First-principles data

## ZrIn2N3 (space group Immm)
PBE results
D(E) averaged from about 0.4 eV below to about 0.4 eV above EF: 0.358 states/eV per atom
isotropically averaged Drude plasma energy: 3.643 eV
ρ0λ averaged over transport directions: 17.66 10⁻¹⁶ Ω m²

## MgO, point defect Au_Mg, 12.5% Au-doped
PBEsol results
remark: doubtful: the moment doesn't fit the electron count, so bands are partly filled on this k-mesh
net spin magnetic moment per cell: 0.892 μB
max. atomic spin moment ms: 0.432 μB

## CoRh2O4 (space group Fd-3m, #227)
PBE results
remark: doubtful: it includes the strain energy of another functional's geometry
heat of formation: -0.82 eV atom⁻¹

## PtNiSi2(010) slab (space group Pmc21, #26), 11.6 Å slab
PBEsol results
D(E) averaged from about 0.2 eV below to about 0.2 eV above EF: 0.486 states/eV per atom

## Cu2AlGaSe4 (space group I-4, #82), point defect Bi_Se, on 1 of 16 sublattice sites
HSEsol results
remark: doubtful
net spin magnetic moment per cell: 0.500 μB
max. atomic spin moment ms: 0.086 μB

## Sb2Te3 (space group R-3m, #166), atomically thin sheet, 2 ML
LDA results
ionization potential (IP): 4.93 eV

## MgZnSi2N4 (space group Pc, #7)
PBE results
theoretical density: 3.915 g/cm^3
average nearest-neighbor distance: 1.833 Å
a: 5.054 Å
unit-cell edge length b: 5.294 Å
lattice constant c: 8.149 Å
interaxial angle β in the conventional cell: 128.2 degrees

## HfZrTi2Si3Ge (space group Pm, #6)
r2SCAN results
theoretical density: 6.620 g/cm^3
average nearest-neighbor distance: 2.560 Å
a: 5.168 Å
unit-cell edge length b: 3.732 Å
lattice constant c: 6.796 Å
interaxial angle β in the conventional cell: 91.03 degrees